Calculated properties

Within r2SCAN, the Sc<sub>16</sub>O<sub>15</sub> (10-14) surface (R-3m) (remark: on the ScO side of (10−14), next to Sc) is found to have a NH<sub>3</sub> dissociation barrier relative to the adsorbed molecule at the r2SCAN level of 0.61 eV, a NH<sub>3</sub> dissociated-state energy with the fragments next to each other (r2SCAN meta-GGA) of -2.70 eV and a r2SCAN transition-state energy for NH<sub>3</sub> dissociation of -0.541 eV.
AgSe2 (Pa-3) was studied in r2SCAN, where its net magnetization equals 0.00 μB per atom.
The (001) surface plane of terbium iron boride TbFe₂B₂ (I4/mmm, tetragonal) was studied in r2SCAN, where its adsorption energy E<sub>ads</sub> of F at the r2SCAN level equals -2.999 eV.
Within RPA, on RPBE's structures, the Ta<sub>3</sub>NbC<sub>4</sub> (2 0 1) surface (Cmmm) (sites: 1) is found to have a hydrogen adsorption energy in the random phase approximation of 0.10 eV.
Within r2SCAN, the LaMg<sub>5</sub>Zn<sub>2</sub> (1 0 3) surface (Immm) is found to have a vacuum work function of 3.74 eV.
Within r2SCAN, Zr<sub>5</sub>GaSn<sub>3</sub> (P6<sub>3</sub>/mcm) is found to have a K<sub>0</sub> of 115 GPa.
Within r2SCAN, the LiLaTl (11-20) surface (P-62m) is found to have a molecular CH<sub>4</sub> adsorption energy (DFT, r2SCAN) of -0.17 eV.
Within r2SCAN, Mn<sub>5</sub>Pd<sub>15</sub>B (P4/mmm) is found to have a shear modulus of elasticity of 55 GPa and an elastic modulus of 149 GPa.
Pr2PdBi4 (P-4m2) was studied in r²SCAN+rVV10, where its shear modulus of elasticity equals 26 GPa and its elastic modulus equals 70 GPa.
Li<sub>2</sub>TcI<sub>6</sub> (R-3) was studied in HSE06, where its calculated minimum direct band gap equals 1.82 eV.
A helium interstitial defect (He<sub>i</sub>) in Zr<sub>3</sub>RuO (Cmcm) was studied in r2SCAN, where its single-atom helium binding energy in the host equals -2.71 eV, its partial atomic volume of a single added He atom equals 5.5 Å^3 and its change in the cell's net magnetic moment due to a single helium interstitial equals 0.00 Bohr magnetons.
the Hg<sub>2</sub>TeI<sub>3</sub> (1 0 -2) surface (P2<sub>1</sub>/c) was studied in HSE06, as a correction to r²SCAN+rVV10, where its IP_HSE06 equals 6.79 eV and its electron affinity χ calculated with HSE06 equals 4.24 eV.
Within r2SCAN, YPb<sub>2</sub> (I4/mmm) is found to have a net magnetization of 0.21 μB per atom.
Y6Ir2O (C2/m) was studied in r2SCAN, where its net magnetization equals 0.00 μB per atom.
AsTe2 (C2/m) was studied in HSE06, where its calculated band gap E<sub>g</sub> equals 0.00 eV.
Within G0W0 with spin-orbit coupling, Cd<sub>3</sub>SiO<sub>5</sub> (tricadmium silicate) (P4/nmm) is found to have a calculated band gap E<sub>g</sub> of 2.90 eV.
Within evGW0, Ba4Nb6O19 (I23) is found to have a calculated band gap E<sub>g</sub> of 3.36 eV.
the GdCrTeO<sub>6</sub> (10-13) surface (P-31c) was studied in r²SCAN+U (remark: may be polar), where its surface energy per unit area equals 1.34 J m⁻².
Within r2SCAN, CaNiGa<sub>6</sub> (P4/mmm) is found to have a net magnetization of 0.00 μB per atom.
Within r²SCAN+rVV10, the (02-21) surface of L11 PdPt (R-3m) is found to have a surface energy per unit area of 2.22 J m⁻².
Within r2SCAN, CsTlO<sub>2</sub> (P6<sub>3</sub>/mmc) is found to have an electron DOS mass of 0.34 m₀, a density of states effective mass of holes m<sub>dh</sub> of 11.09 m₀, an average hole effective mass (r2SCAN) of 1.94 m₀, a smallest splitting between the lowest and next conduction bands near the conduction band minimum of 0.74 eV, a smallest principal value of the conduction-band effective mass tensor of 0.35 m₀ and an electron effective mass in the heaviest direction of 0.36 m₀.
Ba<sub>7</sub>Bi<sub>3</sub>O<sub>2</sub> (I4/mmm) was studied in r²SCAN+rVV10, where its γ (most stable face and termination) equals 0.39 J m⁻² and its work function of the most stable termination of the lowest-energy surface equals 2.21 eV.
KGe<sub>2</sub>N<sub>3</sub> (Cmc2<sub>1</sub>) was studied in the study of doping limits (r²SCAN, against HSE06's band edges), where its n-type pinning energy below the CBM equals 0.15 eV, its p-type Fermi level limit above E<sub>v</sub> equals 0.72 eV and its min(n-type doping limit below CBM, p-type doping limit above VBM) equals 0.15 eV.
The (121) surface of YInO3 (Pnma) was studied in r²SCAN+rVV10, where its VBM depth below vacuum equals 6.32 eV.
Within r²SCAN, against HSE06's band edges, thallium replacing magnesium (Tl<sub>Mg</sub>) in chalcopyrite magnesium germanium arsenide is found to have a donor transition level below the conduction band minimum of 0.11 eV, an acceptor level position above E<sub>v</sub> of 1.47 eV and a deepest defect transition level, from the nearer of the VBM and CBM of 0.11 eV.
The neutral nitrogen vacancy (V<sub>N</sub>) in CaInN (P4/nmm) (μ_N at the N-rich limit) was studied in r2SCAN, where its defect formation energy equals 0.50 eV.
Within optB86b-vdW, AsTeSe<sub>4</sub> (C2/m) is found to have a net magnetization of 0.00 μB per atom.
Mn<sub>4</sub>Fe<sub>2</sub>Ga<sub>3</sub> (I4/mmm) was studied in r2SCAN, where its ΔH<sub>f</sub> equals -0.10 eV/atom.
Cd<sub>2</sub>SiO<sub>4</sub> (cadmium orthosilicate) (Fddd) was studied in HSE06, where its calculated minimum direct band gap equals 3.36 eV and its calculated band gap including spin-orbit coupling equals 3.24 eV.
Within r2SCAN, La<sub>2</sub>In (P6<sub>3</sub>/mmc) (without spin polarization) is found to have a ΔH<sub>f</sub> of -0.48 eV/atom.
layered perovskite lanthanum dititanate (P2<sub>1</sub>) was studied in r²SCAN+rVV10, where its net magnetization equals 0.00 μB per atom.
Within r2SCAN, LuAlO<sub>3</sub> (LuAP) (Pnma) is found to have a density ρ of 8.34 g/cc, an energy above the convex hull of competing phases of 9 meV/atom and a cohesive energy of the solid of 6.87 eV/atom. Experimentally, LuAlO3 (Pnma) has a density of 8.34 g/cm³ (perovskite, single crystal).